r²SCAN+rVV10 predicts that tetrakis(dimethylamido)hafnium adsorbed on a full inhibitor layer of aniline (bound by aniline + OH* → C6H6N* + H2O; 4.2 per nm²), less one molecule per cell, on amorphous HfO2 with 6.7×10¹⁴ OH/cm² (slab cell with a surface area of 1.19 nm²) (remark: one patch of a glass that a learned potential made) has a smallest adsorbate–inhibitor H–H separation of 2.12 Å, a Hf height of the precursor above the pristine layer's top heavy atom of 0.7 Å and a total Bader charge of the adsorbed molecule of 0.00 e.